DFT results

According to DD-r2SCAN, Mo<sub>i</sub> in baddeleyite-type HfO<sub>2</sub> (total spin moment of 1 μB in the -3 charge state and 0 μB in the -4 charge state) (remark: one charge is never the lowest (negative U); such barriers missed their lab check, and real ones can be far lower) has a classical capture barrier from the configuration-coordinate curves (electron capture at charge -3) of 0.14 eV and a Marcus capture barrier (electron capture at charge -3) of 0.09 eV.